Calculated properties

* CeScNi2Bi2 (P-4m2): PBEsol (remark: doubtful) density of states within about 0.2 eV of the Fermi level 1.297 states/eV per atom
* CsRbZn2Bi2 (P4mm): PBEsol density of states within about 0.2 eV of the Fermi level 0.135 states/eV per atom, shear modulus (Hill average) 9.84 GPa, Young's modulus (Hill average) 24.78 GPa, elastic constant C11 38.49 GPa, elastic constant C12 10.19 GPa, elastic constant C13 10.87 GPa
* Sn5AuSc (P4/mmm): N12 (remark: doubtful) density of states within about 0.2 eV of the Fermi level 0.522 states/eV per atom
* PbTi5 (Cmmm): PBEsol density of states within about 0.2 eV of the Fermi level 1.265 states/eV per atom